Relaxed structures from a DFT study of these cases:
- HfCl4 adsorbed on a full inhibitor layer of butyltrihydroxysilane (bound by Si(nBu)(OH)3 → SiC4H11O3* + ½ H2; 5.4 per nm²) on bare Cu(111)
- the reaction HfCl4 → HfCl3* + Cl* at a full inhibitor layer of butyltrihydroxysilane (bound by Si(nBu)(OH)3 → SiC4H11O3* + ½ H2; 5.4 per nm²) on bare Cu(111)
- HfCl4 adsorbed on a full inhibitor layer of butyltrihydroxysilane (bound by Si(nBu)(OH)3 → SiC4H11O3* + ½ H2; 5.4 per nm²), less one molecule per cell, on bare Cu(111)
- the reaction HfCl4 → HfCl3* + Cl* at a full inhibitor layer of butyltrihydroxysilane (bound by Si(nBu)(OH)3 → SiC4H11O3* + ½ H2; 5.4 per nm²), less one molecule per cell, on bare Cu(111)

They can include metastable forms and reference structures, such as a clean host or a free molecule. Learned potentials proposed many of the starting structures, and made any amorphous part.

A slab (C32Cu108H88O24Si8), relaxed in r2SCAN+rVV10 with the first 54 atoms held:
260
Lattice="13.0813 0 0 -6.5407 11.3288 0 0 0 30" pbc="T T F"
Cu 2.907 0 6
Cu 7.267 0 6
Cu 11.628 0 6
Cu 0.727 1.259 6
Cu 5.087 1.259 6
Cu 9.448 1.259 6
Cu -1.454 2.518 6
Cu 2.907 2.518 6
Cu 7.267 2.518 6
Cu 0.727 3.776 6
Cu 5.087 3.776 6
Cu 9.448 3.776 6
Cu -1.454 5.035 6
Cu 2.907 5.035 6
Cu 7.267 5.035 6
Cu -3.634 6.294 6
Cu 0.727 6.294 6
Cu 5.087 6.294 6
Cu -1.454 7.553 6
Cu 2.907 7.553 6
Cu 7.267 7.553 6
Cu -3.634 8.811 6
Cu 0.727 8.811 6
Cu 5.087 8.811 6
Cu -5.814 10.07 6
Cu -1.453 10.07 6
Cu 2.907 10.07 6
Cu 1.454 0 8.056
Cu 5.814 0 8.056
Cu 10.174 0 8.056
Cu -0.727 1.259 8.056
Cu 3.634 1.259 8.056
Cu 7.994 1.259 8.056
Cu 1.454 2.518 8.056
Cu 5.814 2.518 8.056
Cu 10.174 2.518 8.056
Cu -0.727 3.776 8.056
Cu 3.634 3.776 8.056
Cu 7.994 3.776 8.056
Cu -2.907 5.035 8.056
Cu 1.454 5.035 8.056
Cu 5.814 5.035 8.056
Cu -0.727 6.294 8.056
Cu 3.634 6.294 8.056
Cu 7.994 6.294 8.056
Cu -2.907 7.553 8.056
Cu 1.454 7.553 8.056
Cu 5.814 7.553 8.056
Cu -5.087 8.811 8.056
Cu -0.727 8.811 8.056
Cu 3.634 8.811 8.056
Cu -2.907 10.07 8.056
Cu 1.454 10.07 8.056
Cu 5.814 10.07 8.056
Cu 4.337 0.001 10.083
Cu 13.05 0.003 10.116
Cu 6.546 1.248 10.106
Cu 10.896 1.228 10.102
Cu -0.023 2.48 10.123
Cu 4.355 2.536 10.131
Cu 8.699 2.503 10.069
Cu 10.91 3.741 10.079
Cu 2.197 3.76 10.121
Cu 0.01 5.012 10.059
Cu 4.35 5.014 10.13
Cu 8.724 5.038 10.122
Cu -2.186 6.268 10.096
Cu 2.163 6.27 10.14
Cu 6.558 6.279 10.125
Cu -0.022 7.511 10.123
Cu 4.35 7.535 10.071
Cu 8.713 7.532 10.095
Cu -2.174 8.801 10.098
Cu 2.158 8.782 10.121
Cu 6.508 8.785 10.095
Cu -0.003 10.044 10.099
Cu 4.333 10.047 10.142
Cu -4.37 10.074 10.074
Cu 2.148 11.288 10.119
Cu 2.169 1.259 10.165
Cu 6.547 3.771 10.169
Cu 9.422 1.213 12.044
Cu 0.743 3.703 12.047
Cu 9.461 3.742 12.045
Cu -1.428 4.937 12.046
Cu 7.24 10.072 12.033
Cu 5.071 1.288 12.052
Cu 5.125 6.278 12.063
Cu 2.926 7.512 12.107
Cu -1.509 7.569 12.142
Cu 7.284 7.599 12.144
Cu 0.694 8.701 12.136
Cu -3.657 8.835 12.052
Cu -1.484 10.089 12.082
Cu 0.701 1.231 12.217
Cu 2.932 2.51 12.229
Cu 7.31 2.479 12.178
Cu 11.59 2.458 12.175
Cu 5.141 3.806 12.235
Cu 2.909 5.036 12.192
Cu 7.346 5.065 12.218
Cu 0.697 6.206 12.18
Cu -3.582 6.284 12.174
Cu 5.079 8.783 12.152
Cu 2.811 10.048 12.18
Cu -3.651 11.301 12.169
Cu 0.685 11.3 12.174
Cu 5.047 11.261 12.195
O -0.463 5.342 13.784
O 4.314 8.034 13.835
O -0.541 10.875 13.797
O -2.526 7.025 13.876
O 7.628 8.041 14.032
O 7.619 2.422 14.099
O 11.097 2.46 14.057
O 2.774 5.269 14.116
O 0.093 8.334 14.134
O 7.963 5.381 14.247
O 2.426 9.851 14.233
O -3.661 11.086 14.211
O 0.706 1.253 14.32
O 3.083 2.594 14.318
O 5.459 4.02 14.312
O 4.898 11.132 14.27
H 8.864 5.018 14.526
H 0.738 2.203 14.648
H 10.622 3.741 14.634
H 5.548 4.96 14.635
H 0.889 7.904 14.601
H -3.065 10.34 14.565
H 5.73 10.73 14.64
H 2.504 10.776 14.635
H 5.587 0.838 14.704
H 8.61 1.524 14.74
H 3.933 2.194 14.653
H 0.364 4.312 14.684
Si -1.694 5.89 14.723
H 5.246 7.063 14.695
H -2.425 8.391 14.653
H 7.366 9.311 14.745
H 2.419 6.536 14.784
Si 3.29 8.626 14.948
Si -0.571 9.658 14.876
Si 10.884 1.191 15.02
O 10.312 4.654 14.974
Si 7.453 6.771 15.011
Si 6.424 2.889 15.066
Si 2.564 3.99 15.066
O -2.169 9.263 15.102
Si 1.591 0.143 15.16
O 9.273 0.867 15.168
O 5.343 1.639 15.243
O 0.941 3.673 15.201
O 5.841 6.452 15.221
O 2.177 7.437 15.224
O 7.136 10.179 15.25
H -0.029 6.726 16.32
C -1.094 6.475 16.395
H 0.878 10.884 16.428
H -4.025 7.795 16.519
H 5.09 9.336 16.461
C 0.224 10.008 16.518
H 8.063 3.754 16.634
H 4.11 4.98 16.639
C 8.337 6.974 16.634
H -1.606 7.416 16.626
C 4.009 9.195 16.566
C 11.654 1.373 16.705
H -0.71 2.201 16.662
C 6.993 3.525 16.718
C 3.371 4.174 16.731
H 0.892 9.159 16.716
H 3.596 10.196 16.749
C 2.115 0.763 16.826
H 3.179 1.022 16.761
H 8.94 6.072 16.797
H 12.244 0.469 16.905
H 3.949 3.263 16.93
H 6.495 4.487 16.888
H 1.589 1.709 17.005
H -0.67 4.628 17.454
H -2.332 5.156 17.596
C -1.298 5.519 17.576
H -1.268 11.114 17.637
H 4.258 7.373 17.711
H -1.467 9.374 17.722
C -0.714 10.171 17.72
H 10.18 2.556 17.769
H 1.956 5.418 17.802
H 2.651 8.059 17.827
H 6.948 8.182 17.779
C 3.715 8.323 17.792
H 9.902 0.831 17.868
C 10.693 1.591 17.878
H 7.366 1.721 17.86
C 6.755 2.63 17.938
C 2.47 4.458 17.936
H 6.69 6.459 17.949
C 7.473 7.223 17.873
H -4.027 10.268 17.928
H 5.713 2.29 17.963
H 1.679 3.701 18.011
H -5.692 10.801 18.03
C -4.656 11.162 18.021
C -0.985 6.199 18.905
H 0.06 6.532 18.903
H -1.592 7.11 18.98
C 0.048 10.131 19.04
H -4.039 8.023 19.104
C 4.095 9.034 19.086
H 0.629 9.2 19.08
H 5.164 9.28 19.059
H 3.565 9.994 19.125
H 0.781 10.947 19.06
C 11.421 1.543 19.216
H -0.9 2.333 19.235
C 7.075 3.356 19.24
H 8.128 3.662 19.23
C 3.272 4.48 19.232
H 4.033 5.267 19.161
H 8.879 6.281 19.188
C 8.303 7.213 19.152
C 2.182 0.539 19.34
H 11.968 0.595 19.283
H 3.226 0.875 19.337
H 3.823 3.535 19.319
H 6.491 4.284 19.272
H 1.572 1.449 19.394
H -0.631 4.41 20.079
H -2.295 4.989 20.134
C -1.25 5.309 20.11
H -1.457 11.134 20.238
H 4.302 7.267 20.33
C 3.775 8.224 20.334
H -1.565 9.373 20.269
C -0.866 10.215 20.253
H 9.762 0.864 20.431
C 10.49 1.681 20.411
H 9.93 2.618 20.37
H 1.836 5.613 20.399
C 7.462 7.344 20.413
H 2.704 8.012 20.395
H 6.873 8.264 20.402
H 7.35 1.593 20.477
H 5.718 2.261 20.525
C 6.779 2.525 20.479
C 2.417 4.69 20.472
H 6.764 6.506 20.502
H -4.033 10.081 20.529
H 1.711 3.865 20.602
H -5.682 10.702 20.596
C -4.63 10.996 20.557
H -1.037 5.825 21.049
H 4.063 8.757 21.243
H -0.302 10.198 21.188
H 8.082 7.357 21.311
H 11.038 1.661 21.355
H 7.027 3.065 21.395
H 3.027 4.752 21.375
H 2.145 0.19 21.486

A slab (C32Cu108H88O24Si8), relaxed in r2SCAN+rVV10 with the first 54 atoms held:
260
Lattice="13.0813 0 0 -6.5407 11.3288 0 0 0 30" pbc="T T F"
Cu 2.907 0 6
Cu 7.267 0 6
Cu 11.628 0 6
Cu 0.727 1.259 6
Cu 5.087 1.259 6
Cu 9.448 1.259 6
Cu -1.454 2.518 6
Cu 2.907 2.518 6
Cu 7.267 2.518 6
Cu 0.727 3.776 6
Cu 5.087 3.776 6
Cu 9.448 3.776 6
Cu -1.454 5.035 6
Cu 2.907 5.035 6
Cu 7.267 5.035 6
Cu -3.634 6.294 6
Cu 0.727 6.294 6
Cu 5.087 6.294 6
Cu -1.454 7.553 6
Cu 2.907 7.553 6
Cu 7.267 7.553 6
Cu -3.634 8.811 6
Cu 0.727 8.811 6
Cu 5.087 8.811 6
Cu -5.814 10.07 6
Cu -1.453 10.07 6
Cu 2.907 10.07 6
Cu 1.454 0 8.056
Cu 5.814 0 8.056
Cu 10.174 0 8.056
Cu -0.727 1.259 8.056
Cu 3.634 1.259 8.056
Cu 7.994 1.259 8.056
Cu 1.454 2.518 8.056
Cu 5.814 2.518 8.056
Cu 10.174 2.518 8.056
Cu -0.727 3.776 8.056
Cu 3.634 3.776 8.056
Cu 7.994 3.776 8.056
Cu -2.907 5.035 8.056
Cu 1.454 5.035 8.056
Cu 5.814 5.035 8.056
Cu -0.727 6.294 8.056
Cu 3.634 6.294 8.056
Cu 7.994 6.294 8.056
Cu -2.907 7.553 8.056
Cu 1.454 7.553 8.056
Cu 5.814 7.553 8.056
Cu -5.087 8.811 8.056
Cu -0.727 8.811 8.056
Cu 3.634 8.811 8.056
Cu -2.907 10.07 8.056
Cu 1.454 10.07 8.056
Cu 5.814 10.07 8.056
Cu 4.342 -0.001 10.066
Cu 6.551 1.247 10.096
Cu 10.897 1.217 10.08
Cu 2.178 1.264 10.145
Cu -0.011 2.476 10.089
Cu 4.356 2.535 10.136
Cu 8.709 2.508 10.087
Cu 2.207 3.764 10.107
Cu 6.536 3.751 10.144
Cu 10.894 3.75 10.075
Cu 0.002 5.011 10.051
Cu 4.357 5.017 10.13
Cu 8.729 5.032 10.141
Cu -2.193 6.278 10.103
Cu 2.16 6.269 10.121
Cu 6.534 6.27 10.086
Cu -0.03 7.514 10.112
Cu 4.358 7.538 10.079
Cu 8.715 7.527 10.085
Cu -2.178 8.802 10.094
Cu 2.157 8.787 10.104
Cu 6.517 8.809 10.148
Cu 4.339 10.03 10.14
Cu -4.399 10.077 10.104
Cu 0.006 10.053 10.086
Cu 2.167 11.312 10.142
Cu 6.529 11.304 10.159
Cu 5.082 1.292 12.049
Cu 0.762 3.713 12.02
Cu -1.441 4.955 12.038
Cu -3.67 8.799 12.041
Cu 9.443 1.252 12.092
Cu -1.409 2.481 12.077
Cu 9.441 3.79 12.116
Cu 5.132 6.275 12.092
Cu 2.915 7.511 12.081
Cu 7.292 7.503 12.106
Cu 0.688 8.709 12.104
Cu -1.488 10.072 12.053
Cu -3.625 11.306 12.109
Cu 5.033 11.256 12.134
Cu 0.722 1.246 12.172
Cu 2.952 2.524 12.236
Cu 7.29 2.503 12.17
Cu 2.921 5.042 12.164
Cu 7.301 5.055 12.156
Cu 0.699 6.216 12.15
Cu -3.623 6.287 12.241
Cu -1.53 7.557 12.161
Cu 5.076 8.731 12.208
Cu 2.82 10.036 12.161
Cu 7.242 9.988 12.245
Cu 0.695 11.308 12.159
Cu 5.145 3.814 12.266
O 10.552 2.335 13.678
O -0.478 5.442 13.726
O -0.571 10.878 13.745
O 4.42 8.041 13.946
O -2.638 6.95 14.017
O 7.553 2.327 14.078
O 2.846 5.304 14.076
O 0.068 8.344 14.064
O -3.56 11.219 14.109
O 2.431 9.827 14.164
O 4.816 11.198 14.194
O 0.706 1.292 14.251
O 3.094 2.653 14.338
O 7.104 10.119 14.257
O 5.591 4.065 14.447
H 5.712 10.767 14.391
H 0.32 4.385 14.493
H 0.882 7.901 14.519
H -3.018 10.447 14.462
H 0.796 2.239 14.582
H 10.438 3.817 14.577
H 2.457 10.741 14.604
H 5.474 0.817 14.655
H 3.921 2.207 14.696
H 2.424 6.536 14.691
H -2.459 8.377 14.69
H 8.471 1.407 14.751
Si -1.669 5.863 14.789
H 8.843 6.452 14.777
Si -0.595 9.656 14.824
Si 10.7 1.232 14.875
H 5.563 4.948 14.915
O 7.927 6.166 14.945
Si 3.282 8.625 14.941
Si -5.046 11.304 14.854
O 0.894 3.705 14.969
Si 2.515 4.043 15.018
H 5.115 6.906 15.039
Si 6.414 2.796 15.111
O 2.136 7.442 15.103
O -2.186 9.271 15.067
O 9.15 0.779 15.212
O 5.246 1.615 15.203
O -2.56 4.562 15.203
H 7.072 8.987 15.337
O 5.516 6.334 15.744
Si 7.044 6.851 16.146
H -0.751 2.499 16.158
O 7.141 8.46 16.176
H -0.219 7.225 16.293
H 0.927 10.847 16.316
C 11.569 1.758 16.418
C -0.91 6.387 16.405
C 0.189 10.05 16.456
C 3.797 9.207 16.634
H -3.978 10.265 16.608
C -4.555 11.202 16.635
H 7.914 3.779 16.75
H -0.274 5.531 16.677
H 4.887 9.313 16.673
H 2.743 0.654 16.776
H 12.112 0.88 16.784
C 7.14 3.006 16.799
C 2.953 4.395 16.776
H 0.764 9.17 16.772
H 3.38 10.213 16.775
H 7.696 2.067 16.937
H 4.02 4.604 16.881
H 2.463 5.367 16.951
H 10.095 3.15 17.166
H 5.217 0.021 17.294
H -2.507 7.53 17.308
C 10.691 2.316 17.544
H 1.449 3.075 17.612
C -1.878 6.663 17.553
H 2.27 8.017 17.625
C -0.78 10.441 17.576
H 6.704 10.552 17.622
H -2.558 5.813 17.678
H -1.54 9.663 17.713
H 3.092 2.496 17.803
C 2.473 3.401 17.833
H 3.877 7.358 17.752
C 3.318 8.3 17.776
C -5.485 11.147 17.843
H 9.983 1.552 17.888
H 5.744 4.196 17.949
C 7.52 6.396 17.879
H 5.4 2.479 17.974
C 6.218 3.21 18.002
H 7.739 5.339 18.018
H 8.479 6.913 18.016
H 0.72 0.826 18.102
H -0.83 3.544 18.35
H 7.279 0.099 18.72
C -1.551 2.804 18.721
H -0.4 7.719 18.693
H 6.231 7.908 18.745
H -4.51 9.498 18.794
C -1.144 6.932 18.864
C -0.047 10.68 18.89
H 5.644 6.273 18.959
C 6.555 6.884 18.966
C -4.781 10.531 19.048
H -0.959 1.969 19.113
H -0.575 6.036 19.142
C 2.518 3.987 19.239
C 3.448 8.942 19.151
H 0.475 9.761 19.183
H 2.917 9.901 19.15
H -3.839 11.063 19.221
C 6.954 3.087 19.334
H 7.822 3.753 19.326
H 1.865 4.867 19.276
H 4.5 9.179 19.346
H 7.364 2.076 19.425
H 3.532 4.353 19.438
H 10.121 4.266 19.472
H 5.015 0.698 19.71
H -2.651 8.222 19.732
C 10.701 3.416 19.84
C -2.071 7.334 20.001
C -0.97 11.134 20.009
H 1.83 7.859 20.102
H 6.502 10.031 20.144
H 1.073 2.66 20.156
H -2.781 6.537 20.233
H 3.399 7.073 20.246
H 2.738 2.095 20.28
H 9.995 2.69 20.25
C 2.105 2.987 20.309
C 2.898 8.044 20.251
H -1.701 10.359 20.253
C -5.633 10.554 20.307
C 7.185 6.854 20.357
H 8.02 7.563 20.374
C 6.082 3.406 20.539
H 5.701 4.427 20.483
H 7.627 5.865 20.529
H 0.671 0.251 20.601
H 5.22 2.738 20.599
H -1.752 3.773 20.659
H 6.122 0.046 20.921
H -1.515 7.563 20.914
H -5.129 10.073 21.148
H 3.028 8.482 21.242
H 2.175 3.413 21.312
H 5.749 8.161 21.326
H 6.64 3.313 21.473
H 5.403 6.448 21.529
C 6.21 7.183 21.477
H 6.707 7.196 22.449

A slab (C32Cl4Cu108H88HfO24Si8), relaxed in r2SCAN+rVV10 with the first 54 atoms held:
265
Lattice="13.0813 0 0 -6.5407 11.3288 0 0 0 32.5" pbc="T T F"
Cu 2.907 0 6
Cu 7.267 0 6
Cu 11.628 0 6
Cu 0.727 1.259 6
Cu 5.087 1.259 6
Cu 9.448 1.259 6
Cu -1.454 2.518 6
Cu 2.907 2.518 6
Cu 7.267 2.518 6
Cu 0.727 3.776 6
Cu 5.087 3.776 6
Cu 9.448 3.776 6
Cu -1.454 5.035 6
Cu 2.907 5.035 6
Cu 7.267 5.035 6
Cu -3.634 6.294 6
Cu 0.727 6.294 6
Cu 5.087 6.294 6
Cu -1.454 7.553 6
Cu 2.907 7.553 6
Cu 7.267 7.553 6
Cu -3.634 8.811 6
Cu 0.727 8.811 6
Cu 5.087 8.811 6
Cu -5.814 10.07 6
Cu -1.453 10.07 6
Cu 2.907 10.07 6
Cu 1.454 0 8.056
Cu 5.814 0 8.056
Cu 10.174 0 8.056
Cu -0.727 1.259 8.056
Cu 3.634 1.259 8.056
Cu 7.994 1.259 8.056
Cu 1.454 2.518 8.056
Cu 5.814 2.518 8.056
Cu 10.174 2.518 8.056
Cu -0.727 3.776 8.056
Cu 3.634 3.776 8.056
Cu 7.994 3.776 8.056
Cu -2.907 5.035 8.056
Cu 1.454 5.035 8.056
Cu 5.814 5.035 8.056
Cu -0.727 6.294 8.056
Cu 3.634 6.294 8.056
Cu 7.994 6.294 8.056
Cu -2.907 7.553 8.056
Cu 1.454 7.553 8.056
Cu 5.814 7.553 8.056
Cu -5.087 8.811 8.056
Cu -0.727 8.811 8.056
Cu 3.634 8.811 8.056
Cu -2.907 10.07 8.056
Cu 1.454 10.07 8.056
Cu 5.814 10.07 8.056
Cu 10.919 1.244 10.116
Cu 6.547 1.251 10.1
Cu 4.333 2.494 10.084
Cu 8.713 2.519 10.113
Cu 6.556 3.741 10.102
Cu -2.175 3.767 10.148
Cu 2.179 3.758 10.139
Cu -0.019 4.999 10.119
Cu 4.335 5.022 10.062
Cu 8.718 5.013 10.084
Cu -2.183 6.263 10.113
Cu 2.163 6.267 10.086
Cu 6.539 6.261 10.086
Cu -0.008 7.53 10.079
Cu 8.712 7.527 10.065
Cu 4.359 7.55 10.085
Cu -2.183 8.792 10.11
Cu 2.16 8.808 10.094
Cu 6.507 8.799 10.098
Cu -4.373 10.064 10.099
Cu -0.004 10.057 10.082
Cu -2.215 11.314 10.085
Cu 2.165 11.307 10.102
Cu 2.163 1.25 10.173
Cu -0.006 2.495 10.153
Cu 4.354 10.058 10.159
Cu 6.533 11.318 10.162
Cu 5.092 3.76 12.039
Cu 2.884 7.542 12.046
Cu 9.434 1.234 12.052
Cu 5.056 1.265 12.055
Cu 9.446 3.736 12.144
Cu 7.228 4.995 12.144
Cu 2.933 5.085 12.133
Cu 5.088 6.242 12.075
Cu 0.727 6.266 12.1
Cu 9.454 6.275 12.092
Cu -1.462 7.524 12.129
Cu 7.208 7.471 12.053
Cu 0.692 8.743 12.107
Cu -3.594 8.766 12.087
Cu 7.249 10.019 12.119
Cu -1.494 10.055 12.071
Cu 2.844 10.06 12.139
Cu 0.708 11.317 12.125
Cu 0.723 1.232 12.245
Cu 2.946 2.517 12.213
Cu 7.239 2.485 12.237
Cu 11.615 2.526 12.187
Cu 0.762 3.744 12.151
Cu -1.43 5.044 12.239
Cu 5.048 8.742 12.21
Cu -3.663 11.304 12.192
Cu 5.085 11.292 12.211
O -0.591 11.03 13.691
Cl 8.146 8.367 13.889
Cl 8.794 5.062 13.961
O -0.806 5.915 13.976
O 11.326 2.731 14.072
O 3.202 5.483 14.055
O 4.774 8.458 14.098
O 0.23 8.555 14.117
O 2.581 10.066 14.133
O 7.447 2.354 14.17
O 11.571 0.029 14.251
O 3.159 2.823 14.282
O -3.67 11.195 14.254
O 0.986 4.005 14.427
H 0.323 4.749 14.363
O 0.819 1.381 14.507
H 1.062 8.142 14.532
H 2.661 11.023 14.468
H 8.645 1.721 14.624
H 0.795 2.354 14.632
H 5.546 4.675 14.563
H -3.043 10.484 14.584
H 5.365 0.945 14.672
H 3.945 2.363 14.718
H 2.767 6.813 14.706
H 5.79 10.904 14.693
Si -0.436 9.881 14.837
O 9.405 1.094 14.935
Si 2.579 4.253 14.876
Si 11.013 1.439 14.974
O 2.42 7.7 15.049
Si 3.504 8.948 14.965
O -2.001 9.505 15.198
O 5.164 1.69 15.295
H -1.836 3.911 15.266
H 5.243 7.432 15.255
Si 1.714 0.3 15.357
Si 6.481 2.702 15.396
O 5.89 4.251 15.364
H -2.251 8.572 15.407
Si -1.292 6.02 15.532
O -5.968 10.477 15.58
O -2.596 7.031 15.829
O -1.795 4.552 16.019
H 7.316 9.636 16.049
H 6.963 5.132 16.238
O 5.164 7.022 16.168
H 1.025 11.303 16.179
C 0.473 10.38 16.369
H 0.979 6.222 16.538
H 1.245 9.623 16.535
H 0.134 7.728 16.562
C 3.902 9.687 16.631
H 3.48 10.697 16.631
C 11.647 1.583 16.716
H -0.658 2.357 16.719
C 2.855 4.403 16.7
C -0.005 6.656 16.725
H 4.988 9.834 16.665
H 3.82 3.911 16.876
H 3.051 5.462 16.914
O 7.37 5.752 16.905
O 7.586 8.164 16.934
C 2.555 0.566 16.987
H 12.147 0.644 16.97
H 3.103 1.51 17.045
H -3.199 11.125 16.953
C 7.215 2.628 17.092
H 7.753 1.689 17.224
H 7.982 3.403 17.183
Si 6.378 7.093 17.203
Hf -3.896 6.948 17.276
H 1.575 2.812 17.434
H -1.159 11.248 17.498
H 10.153 2.876 17.597
H 0.876 4.389 17.573
C -0.385 10.486 17.632
C 1.816 3.848 17.674
H 9.825 1.168 17.812
C 10.626 1.915 17.808
H -0.925 9.547 17.784
H 2.381 8.812 17.906
C 3.457 9.001 17.921
H 5.531 3.657 17.998
H 3.907 8.013 17.998
C 1.704 0.307 18.237
H 5.513 1.926 18.236
C 6.177 2.798 18.214
C -0.427 6.45 18.181
H -5.289 10.641 18.159
H 0.871 1.013 18.294
H -1.406 6.904 18.343
H -0.571 5.39 18.404
H 7.396 0.469 18.806
Cl -3.181 8.624 18.78
Cl 9.56 5.266 18.908
H 0.602 8.152 18.948
H 1.293 10.121 18.899
C 0.435 10.792 18.878
C 6.063 7.131 19.026
H 3.379 10.852 18.982
C 2.323 3.936 19.109
H 1.506 6.667 19.123
C 3.812 9.861 19.132
H 4.897 10.024 19.147
C 11.294 1.972 19.177
H -1.11 2.83 19.18
H 3.234 3.332 19.191
C 0.5 7.094 19.203
H 11.926 1.084 19.298
H 2.638 4.963 19.304
H 5.084 5.227 19.349
H 5.919 8.178 19.315
H 7.055 6.875 19.434
H -3.134 11.087 19.404
C 2.51 0.366 19.528
H 4.02 6.603 19.454
C 6.809 3 19.589
H 7.283 3.986 19.615
H 2.857 1.386 19.706
H 7.622 2.283 19.721
C 5.023 6.254 19.715
H 0.987 2.485 20.018
H 0.426 4.144 20.122
C 1.314 3.513 20.163
C -0.344 10.64 20.174
H -1.234 11.269 20.176
H 9.737 2.973 20.311
H -0.679 9.611 20.311
H 9.665 1.212 20.397
C 10.344 2.07 20.361
H 2.266 9.178 20.498
C 3.349 9.32 20.477
H 4.993 3.562 20.632
C -0.025 6.973 20.629
H -5.096 10.138 20.581
C 5.82 2.862 20.737
H -1.035 7.383 20.7
H 3.806 8.36 20.707
C -4.822 11.186 20.725
H 5.392 1.861 20.774
H 0.796 0.426 20.866
H -0.075 5.934 20.955
H 0.262 10.919 21.039
H 1.731 3.592 21.169
C 5.184 6.271 21.237
H 10.896 2.09 21.304
H 0.608 7.512 21.337
H 3.607 10.01 21.284
H 6.06 5.671 21.507
H 5.416 7.293 21.556
H -4.245 11.256 21.649
H 6.297 3.056 21.7
H 3.712 4.745 21.729
H 3.077 6.385 21.739
C 3.953 5.778 21.985
H 4.1 5.824 23.065
